We ran GGA-PBEsol on Y6IrO12 (#148) and found that its largest local spin magnetic moment μ_spin is 1.306 μ_B. When the (010) surface of AgInTe2 (Pna21) (9.1 Å film) is calculated with N12-SX, the calculated direct gap E_g,dir is 1.919 eV. As measured, bulk AgInTe2 (I-42d) has a smallest direct gap of 1.12 eV (300 K, absorption). When the (100) surface of GaAl4As2Sb3 (I-4m2) (8.4 Å film) is calculated with HSE06, the IP is 5.2 eV. When a substitutional Sb impurity at the Te site (site 2 of 4) in BaCu6SeTe6 (#3) (1 of 12 replaced) is calculated with BEEF-vdW, the calculated gap between the highest occupied and lowest unoccupied levels is 0.000 eV. We ran AM05 on the (11-20) surface of CsMnBiCl6 (P312) (10.2 Å film) and found that its EA is 3.6 eV. When YRuSn2 (#63) is calculated with r²SCAN, the average volume per atom is 22 Å³/atom. We ran PET-OMat-S (machine-learned potential) on Mg2CrFeAl2O8 (#44) (remark: not the ground state) and found that its v_t (polycrystal) is 4.252 km s⁻¹ and its θ_D^el is 651.5 K. When a neutral Ga vacancy in MgV2Ga4 (#139) (28-atom supercell, referenced to the pure elements) is calculated with r²SCAN, the E_form is 1.3 eV. When Ga6P3As2Sb (#25) is calculated with HSE06, the calculated largest spacing between adjacent energy levels near the Fermi level is 1.403 eV and the calculated gap between the highest occupied and lowest unoccupied levels is 1.403 eV. When the (010) surface of CuFe2S3 (Pnma) (4.8 Å film) is calculated with HISS (remark: doubtful), the EA is 5.3 eV. When the (001) surface of In5Sn2Bi4 (P2/m) (11.0 Å film) is calculated with LDA (remark: doubtful), the DOS within ~0.2 eV of E_F is 0.476 states/eV per atom. We ran r²SCAN on the (101) surface of CuSO4 (P-42c) (11.8 Å film) (remark: doubtful: it includes the strain energy of another functional's geometry) and found that its surface energy σ is 0.1 J m⁻². We ran GGA-PBEsol on the (010) surface of Cs2K2OsO4 (C2/m) (9.6 Å film) and found that its work function is 2.4 eV. We ran r²SCAN+SOC on a substitutional Ge impurity at the Si site in β-zirconium monosilicide (#63) (1 of 12 replaced) and found that its DOS within ~0.4 eV of E_F is 0.320 states/eV per atom. We ran HSE06 on a (100)-oriented K2SnBr4 surface (#12) (film thickness 12.4 Å) and found that its EA is 3.2 eV. When a neutral Cu interstitial in RuPt2CuAl2 (#115) (24-site supercell) is calculated with r²SCAN, the DOS within ~0.4 eV of E_F is 0.609 states/eV per atom. We ran WC on a film, in (100) orientation, of Ta4Mo (thickness ≈ 11 Å, indexed as {210} in the underlying cubic cell, Zr substituted for the outermost Ta) and found that its work function is 3.0 eV. We ran r²SCAN on Pd2Ga2Al (#164) and found that its DOS within ~0.2 eV of E_F is 0.222 states/eV per atom. We ran r²SCAN on Hf4Zr2FeAs2 (Amm2) and found that its incompressibility is 139 GPa. We ran MACE-MPA-0 (machine-learned potential) on Cr4ZnC2P (#187) and found that its incompressibility is 171 GPa. We ran MACE-MPA-0+D3(BJ) (machine-learned potential) on NaLiScSbS4 (#10) and found that its v_t (polycrystal) is 3.049 km s⁻¹ and its θ_D^el is 374.2 K. When Au substituting for Ru (next to 3 Ir and 9 Ru) in Ru3Ir (P-6m2) (1 in 27) is calculated with r²SCAN+SOC, the DOS within ~0.4 eV of E_F is 0.838 states/eV per atom. We ran vdW-DF2 on a (001)-oriented ordered PbS0.2Se0.4Te0.4 surface (#71) (film thickness 11.0 Å) and found that its EA is 4.5 eV. We ran GGA-PBEsol on a neutral Cu vacancy (next to 4 Al and 8 Pt) in Pt3Cu2Al3 (#99) (32-atom supercell, referenced to the pure elements) and found that its E_form is 0.8 eV.